Calculated properties

PET-MAD-S 1.6 (machine-learned potential) gives Sr2AlInSn2 in P63mc a Voigt–Reuss–Hill shear modulus of 24.58 GPa, an E_VRH of 60.79 GPa, a frequency of the highest optical mode at Γ in the computed cell of 262.1 cm⁻¹, a mixing energy relative to SrInSn and SrAlSn in the P63/mmc structure of 9.294 meV per atom, a Poisson's ratio νH in the Hill approximation of 0.236 and an aggregate compressional wave velocity VP of 3.749 km s⁻¹.

GGA-PBEsol gives the neutral silicon self-interstitial in monoclinic GeN4Si2 in P21/m, monoclinic (28-atom cell) a maximum displacement of a host atom from its unrelaxed position of 2.429 Å.

HSE predicts that rhombohedral AlBiGaO6Sc in R3, rhombohedral (remark: doubtful: it includes the strain energy of another functional's geometry) has a mixing energy relative to ScGa2AlO6 and ScBi2AlO6 in the R3 structure of -25.34 meV per atom.

GGA-PBE predicts that the (001) surface of monoclinic ordered Ge0.5Sn0.5O2 in P21/c, monoclinic (5.1 Å film) has a conduction band minimum below the vacuum level of 6.21 eV.